According to rev-vdW-DF2//r²SCAN+rVV10, the reaction SiH3* → SiH2* + H* (decomposition of an adsorbed fragment; the group's H moves to a surface Si atom that is three or more bonds from its site, and its Si atom bonds to a surface Si atom that is two bonds from its site) at the two atoms of one dimer (Si-SiH3 and Si-H) on otherwise clean Si(001)-2x1 strained in plane by −3.0% (2.22 nm² cell) (remark: r2SCAN+rVV10 missed its lab check on barriers; a state with two lone dangling bonds may have a lower, spin-polarized form) has an activation barrier of 0.94 eV and a backward reaction barrier of 1.21 eV.
According to RPBE//r²SCAN+rVV10, the reaction O-SiH2(OH)* + H2O → O-SiH(OH)2* + H2 (co-reactant's ligand exchange; following O-H* + SiH2(NEt2)2 → O-SiH2(NEt2)* + HNEt2 and then O-SiH2(NEt2)* + H2O → O-SiH2(OH)* + HNEt2; the grafted Si is bonded to one O of the surface) on α-cristobalite SiO2(101) surface with 4.9 single silanol groups/nm² (1.63 nm² cell) (remark: r2SCAN+rVV10 missed its lab check on barriers; a higher saddle may lie on the way) has a ΔE‡ relative to the adsorbed reactants of 1.70 eV, a transition-state energy relative to the separated reactants of 1.29 eV and a backward activation energy from the adsorbed product complex of 2.12 eV.
At the rev-vdW-DF2//r²SCAN+rVV10 level, the reaction P(SiH3)3(g) → P(SiH3)2* + SiH3* (dissociative adsorption; the two halves go to facing atoms of two dimer rows) at whichever two nearby dimer atoms give the lowest path (bare Ge and bare Ge) on clean Ge(001)-2×1 (2.56 nm² cell) (remark: r2SCAN+rVV10 missed its lab check on barriers) shows an activation energy with respect to the adsorbed reactant of 0.30 eV, a transition-state energy relative to the separated reactants of -0.94 eV and a backward reaction barrier of 0.34 eV.